DFT results

At the r2SCAN level, BaLaGe (space group Cmcm) shows a barium 5p occupation number per atom of 5.9, a Ba 5p-band center vs. E<sub>F</sub> (occupied states) of -14.13 eV, a lanthanum 5d occupation number per atom of 2.2, a La 5d-band center vs. E<sub>F</sub> (occupied states) of -1.36 eV, a lanthanum 4f occupation number per atom of 0.1 and a La 4f-band center vs. E<sub>F</sub> (occupied states) of -0.90 eV.

At the r2SCAN+rVV10 level, Y<sub>6</sub>Sn<sub>2</sub>SbTe<sub>3</sub> (space group C2/m) shows an yttrium 4d occupation number per atom of 2.0, an Y 4d-band center vs. E<sub>F</sub> (occupied states) of -2.84 eV, a tin 5s occupation number per atom of 1.4, a Sn 5s-band center vs. E<sub>F</sub> (occupied states) of -7.39 eV, a tin 5p occupation number per atom of 3.3 and a Sn 5p-band center vs. E<sub>F</sub> (occupied states) of -1.73 eV.

According to r2SCAN+rVV10, Cs2CeCu2Se4 (space group C2/m) has a cesium 5p occupation number per atom of 6.0, an occupied Cs 5p band center relative to the valence band maximum of -9.12 eV, a cerium 5d occupation number per atom of 2.2, a cerium 4f occupation number per atom of 1.1, an occupied Ce 4f band center relative to the valence band maximum of -1.10 eV and a copper 3d occupation number per atom of 9.7.

At the r2SCAN+U level, CaCd2NpO6 (space group R3) shows a cadmium 4d occupation number per atom of 9.9, an occupied Cd 4d band center relative to the valence band maximum of -6.41 eV, a neptunium 6d occupation number per atom of 1.7, an occupied Np 6d band center relative to the valence band maximum of -3.15 eV, a neptunium 5f occupation number per atom of 3.5 and an occupied Np 5f band center relative to the valence band maximum of -1.19 eV.

According to r2SCAN, Sc<sub>3</sub>AsS<sub>2</sub> (space group P-3m1) has a scandium 3d occupation number per atom of 1.9, a Sc 3d-band center vs. E<sub>F</sub> (occupied states) of -3.50 eV, an arsenic 4s occupation number per atom of 1.6, an As 4s-band center vs. E<sub>F</sub> (occupied states) of -11.60 eV, an arsenic 4p occupation number per atom of 4.1 and an As 4p-band center vs. E<sub>F</sub> (occupied states) of -3.42 eV.

At the r2SCAN level, Gd3InN (space group Pm-3m) shows an indium 5p occupation number per atom of 2.5, an In 5p-band center vs. E<sub>F</sub> (occupied states) of -1.60 eV, a nitrogen 2p occupation number per atom of 4.0 and a N 2p-band center vs. E<sub>F</sub> (occupied states) of -3.73 eV.

According to r2SCAN+rVV10, CrSeS (space group R3m) has a chromium 3d occupation number per atom of 4.8, a Cr 3d-band center vs. E<sub>F</sub> (occupied states) of -2.16 eV, a selenium 4p occupation number per atom of 4.3, a Se 4p-band center vs. E<sub>F</sub> (occupied states) of -2.52 eV, a sulfur 3p occupation number per atom of 4.5 and a S 3p-band center vs. E<sub>F</sub> (occupied states) of -3.00 eV.

At the r2SCAN level, CaLaO<sub>2</sub>(O<sub>2</sub>) (space group Cm) shows a lanthanum 5d occupation number per atom of 1.2, an occupied La 5d band center relative to the valence band maximum of -2.13 eV, a lanthanum 4f occupation number per atom of 0.2, an occupied La 4f band center relative to the valence band maximum of -1.41 eV, an oxygen 2p occupation number per atom of 4.6 and an occupied O 2p band center relative to the valence band maximum of -2.61 eV.

At the r2SCAN+U level, K<sub>2</sub>Mn<sub>2</sub>CrO<sub>6</sub> (space group C2) shows an oxygen 2p occupation number per atom of 5.0 and an occupied O 2p band center relative to the valence band maximum of -3.67 eV.

At the r2SCAN+U level, Cs<sub>2</sub>SrU<sub>2</sub>O<sub>7</sub> (space group I4/mmm) shows an oxygen 2p occupation number per atom of 4.8 and an occupied O 2p band center relative to the valence band maximum of -2.88 eV.

According to r2SCAN, TiVMoRh (space group F-43m) has a rhodium 4d occupation number per atom of 8.2 and a Rh 4d-band center vs. E<sub>F</sub> (occupied states) of -3.79 eV.

At the r2SCAN+rVV10 level, LuSBr (space group Pmmn) shows a lutetium 5d occupation number per atom of 1.8, a lutetium 4f occupation number per atom of 14, an occupied Lu 4f band center relative to the valence band maximum of -3.60 eV, a sulfur 3p occupation number per atom of 4.7, an occupied S 3p band center relative to the valence band maximum of -1.76 eV and a bromine 4p occupation number per atom of 5.3.